At the AM05 level, AlGa$_3$NAs$_3$ (space group #8) shows an E$_{form}$ of -0.31 eV atom⁻¹.

At the DFT (PBE) level, IrPdNi2Si4 (space group Pm) (remark: doubtful: it includes the strain energy of another functional's geometry) shows an E$_{form}$ of -0.54 eV atom⁻¹.

At the SevenNet-0 (machine-learned potential) level, WC-type vanadium mononitride shows an E$_{form}$ of -1.10 eV atom⁻¹. When VN (Fm-3m) is measured, the formation enthalpy is -52 kcal/mol, or -1.13 eV/atom (298 K).

According to PET-OMat-S (machine-learned potential), ordered In$_{0.5}$Ga$_{0.5}$P (space group #156) has an E$_{form}$ of -0.29 eV atom⁻¹.

According to LAK, Nb$_3$AsP$_2$ (space group #8) (Cm order with 25% unlike pairs) (remark: doubtful: it includes the strain energy of another functional's geometry) has an E$_{form}$ of -0.91 eV atom⁻¹.

According to PET-OMat-S (machine-learned potential), ordered Ge$_{0.5}$Sn$_{2.5}$N$_4$ (space group #6) has an E$_{form}$ of 0.23 eV atom⁻¹.

According to PBE+D3, BiAsS$_2$ (space group #156) (remark: doubtful: it includes the strain energy of another functional's geometry) has an E$_{form}$ of -0.18 eV atom⁻¹.

At the DFT-LDA level, HfSi$_3$C$_4$ (space group #156) (remark: doubtful: it includes the strain energy of another functional's geometry) shows an E$_{form}$ of -0.09 eV atom⁻¹.